Calculated properties

compound & space group & case & method & remark & result \\
\hline
Cl6FeH & C2/m & at 2 gigapascals & HSE06 & - & maximum site-projected spin moment 3.081 Bohr magnetons \\
Ag2Au & C2/m & (001)-plane biaxial strain: -2.25% & HSE06 & - & V/N 17.3 A^3/atom \\
AgHf2Mo & Fm-3m & - & PBEsol & - & formation energy from the elements -0.06 eV atom⁻¹ \\
AgAsKRb & P21/m & - & LDA & - & V/N 28.7 A^3/atom \\
NaScSe2 & P-3m1 & - & r2SCAN & - & density 4.043 g/cm^3; avg. NN distance r_NN 2.795 angstrom; a 3.900 angstrom; lattice parameter c 7.042 angstrom; average nearest-neighbor distance at the 6-coordinate Sc site 2.727 angstrom \\
ZrTa2Mo6 & P-31m & - & PET-OMat-S (machine-learned potential) & - & V/N 16.8 A^3/atom \\
Hf3Sn & Pm-3m & - & r2SCAN-L & - & calculated band gap 0.00 eV \\
kesterite-type Cu2MgSe4Sn & - & - & rSCAN & doubtful: it includes the strain energy of another functional's geometry & formation energy from the elements -0.62 eV atom⁻¹ \\
Al2Ga2PSb3 & R3m & - & PBEsol & - & density of electronic states g(E) within roughly 0.2 eV on either side of the Fermi level 0.045 states/eV per atom \\
AuLiPt4Zn6 & I4/mmm & - & HSE12s & - & calculated band gap 0.00 eV \\
InNOZn & Pmc21 & - & HSE06 & - & calculated band gap 1.34 eV \\
AgBaLaS3 & Cmcm & - & PBEsol & - & ε(0) 15.7 \\